Simulation summary

compound; case; theory; remark; shortest bond from adsorbate Co to surface Ta [Å]; shortest bond from adsorbate C to surface Ta [Å]; shortest bond from adsorbate H to surface Ta [Å]; largest change in Co-C bond length on adsorption [Å]; largest change in C-C bond length on adsorption [Å]; largest change in C-H bond length on adsorption [Å]
CoCp2 adsorbed on bare Ta(110); coverage 0.81 per nm², intact; r²SCAN+rVV10; "partly dissociated, with a bond stretched by over 18%; at best metastable, as a reacted form is lower in r2SCAN+rVV10"; 2.37; 2.12; 2.19; 2.550; 0.147; 0.043